Q: What does TASK on r²SCAN geometries give for GaN (P63mc) with Hg on 2.78% of the Ga sites (1.2×10²¹ cm⁻³) (periodic array of neutral dopants, at the undoped r2SCAN lattice, no spin-orbit coupling) (remark: not checked against measurements; its carriers are neither clearly free nor bound)?
A: The magnetic moment per impurity atom is 1 μ_B, the local magnetic moment of Hg is 0.08 μ_B and the magnetic moment on the atoms neighboring Hg is 0.51 μ_B.

Q: What does HSE give for Pd$_{\mathrm{Ga}}$ in zinc blende gallium arsenide [F$\bar{4}$3m] (net spin 2 μB at charge -1 and 1 μB at charge -2) (remark: the spin is unsure)?
A: The ΔQ (-1/-2) is 3.20 amu^½ Å and the maximum atomic displacement between charge states -1 and -2 is 0.12 angstrom.

Task: estimate the harmonic transition-state theory on r²SCAN+rVV10//rev-vdW-DF2 result for N$_{2}$H$_{4}$* → NH$_{2}$NH* + H* on Rh(211) precovered with 2.8 CH$_{2}$CHCH$_{2}$/nm² (1.07 nm² cell) (remark: the same calculation in rev-vdW-DF2 missed its lab check on clean surfaces' barriers; the layer rearranges into a higher form than its reference, and a lower one may exist; the slab's lower magnetic state isn't used).
Answer: log10 of the reverse rate coefficient in s⁻¹ per surface site at 300 °C, for unit coverages of the reacting species 4.3

Task: estimate the r²SCAN result for an In atom (bonded to 5 O and 1 H; to 6 O without the defect; 1.95 Å from the defect) at interstitial H (charge -1; as H on metal; nearest metals Zn at 1.7 Å, In at 2.0 Å, Zn at 2.7 Å, In at 2.8 Å and Zn at 2.9 Å) in amorphous oxide of In and Zn in the atomic ratio 1:2 (remark: such values missed their lab check, which had only other elements; a learned potential made the glass; usually not the lowest form at this charge; includes a lasting rearrangement of the glass).
Answer: C_Q(¹¹⁵In) 106 MHz and η (EFG) 0.43

Task: estimate the HSE06 (relaxed in HSE06) result for interstitial O$_{2}$ in amorphous In-Ga-O (In:Ga = 1:2) (mean over sites beside voids) (remark: a learned potential made the glass; not checked against measurements; it may sooner change its charge at most sites; a lower hop is often missed; one hop doesn't show how mobile it is; the sites that gave a value needn't be typical).
Answer: barrier height of the easiest single hop of O$_{2}$ to a new site, charge state 0 1.58 eV

Q: What does HSE give for Al on Si's site next to C on Si's site in α-quartz SiO2 [P3221] (net spin 2 μB at charge +1 and 1 μB at charge 0) (remark: such values missed their lab check)?
A: The ħω_eff, charge state q = +1, along the +1/0 configuration coordinate is 34 meV, the E(q = 0, R$_{eq}$ of q = +1) − E(q = 0, R$_{eq}$ of q = 0) is 1.33 eV, the S (q = 0, from the q = +1 geometry) is 25, the ħω_eff, charge state q = 0, along the +1/0 configuration coordinate is 46 meV and the PL band width W(0 K) for electron capture by the +1 state is 0.71 eV.

Task: estimate the ωB97M-V/SMD//B3LYP-D4 result for the aqueous cleavage of the Sn-O bond of Sn(CH3)(OH)2-OSn(OH)2CH3 (a cluster model of a tin-oxo resist) by F⁻ (3 further explicit waters, etchant at 1 mol/L, a path on which the metal first binds the new group) (remark: this method missed its lab check; includes the metal's uptake of water; the metal may hold too few waters; forms with a further bridge, which can be much lower, were left out).
Answer: electronic energy ΔE of the prereaction complex referenced to the free reactants -82.1 kJ/mol and E$_{elec}$(PC) rel. to isolated reactants -96.5 kJ/mol

Q: What does r²SCAN give for Re$_{\mathrm{Al}}$ in α-alumina [R$\bar{3}$c] (net spin 3 μB at charge +1 and 2 μB at charge 0) (remark: such values missed their lab check)?
A: The PL band width W(0 K) for electron capture by the +1 state is 0.71 eV and the luminescence band width at 0 K for capture of a hole by the defect with charge 0 is 0.72 eV.

Task: estimate the r²SCAN result for an ordered alloy with sulfur at a site fraction x = 1/16 on the silicon sublattice of Si (silicon) [Fd$\bar{3}$m] (neutral Si15S cell of symmetry R3m, in tension along [111], other stresses relaxed) (remark: the cell distorts with no load, and only one orientation of that was followed; a metastable form, as the cell has a lower one with no load; on a k-mesh that may miss the band edges).
Answer: calculated bandgap between the highest occupied and lowest unoccupied states when strained 0% in tension (zero if the guest species contributes free carriers) 0.29 eV, calculated bandgap between the highest occupied and lowest unoccupied states when strained 1% in tension (zero if the guest species contributes free carriers) 0.25 eV, calculated bandgap between the highest occupied and lowest unoccupied states when strained 2.5% in tension (zero if the guest species contributes free carriers) 0.20 eV, calculated bandgap between the highest occupied and lowest unoccupied states when strained 5% in tension (zero if the guest species contributes free carriers) 0.15 eV, calculated bandgap between the highest occupied and lowest unoccupied states when strained 7.5% in tension (zero if the guest species contributes free carriers) 0.00 eV and calculated bandgap between the highest occupied and lowest unoccupied states when strained 10% in tension (zero if the guest species contributes free carriers) 0.00 eV

Task: estimate the RPBE//rev-vdW-DF2 result for the reaction Ru(EtCp)2* → Ru(cyclo[C(CHCH3)CHCHCHCH])(EtCp)* + H* on Ru(0001) precovered with 7.5 CO per nm² (1.59 nm² cell).
Answer: ΔE$_{a}$,app (covered − clean), with gas-phase reference states 1.17 eV

Q: What does r²SCAN+rVV10//rev-vdW-DF2 give for SiCl3 adsorbed on Ni-terminated δ-Ni2Si(100) (axes b < a < c) precovered with 7.6 O per nm² (1.05 nm² cell) (remark: the same calculation in rev-vdW-DF2 missed its lab check on clean surfaces; the surface itself rearranges; the layer rearranges into a higher form than its reference, and a lower one may exist; the layer has a lower arrangement that the search missed; may include a further rebuilding of the surface)?
A: The formation energy relative to HCl(g), SiH$_{4}$(g) and H$_{2}$(g) is -4.04 eV and the adsorption energy relative to that on the clean surface (positive = destabilized) is 0.19 eV.

Task: estimate the r²SCAN result for Cu$_{\mathrm{i}}$-Sr$_{\mathrm{Hf}}$ in monoclinic hafnium oxide (in its lowest form at each charge) (remark: not checked against measurements).
Answer: lowest eigenvalue of the elastic dipole tensor in charge state +1, with the Fermi level at the VBM (positive for lattice expansion) 19.1 eV, middle eigenvalue of the elastic dipole tensor, charge state +1, E$_{F}$ at the valence band maximum (positive for lattice expansion) 24.1 eV and elastic dipole tensor, max. principal value (q = +1, E$_{F}$ at VBM, > 0 for expansion) 34.1 eV